crystal  symmetry  theory  min. optical phonon freq. at Γ (imag. as negative) [cm⁻¹]
MoSeTe  Pm  PBE+D3(BJ)  93.75
ScInGa2O6  P-3m1  SevenNet-l3i5 (machine-learned potential)  93.39
Au2CuSn3  P-3m1  DFT (PBEsol)  34.24
In2GaSb3  Imm2  PBE+D3  -26.65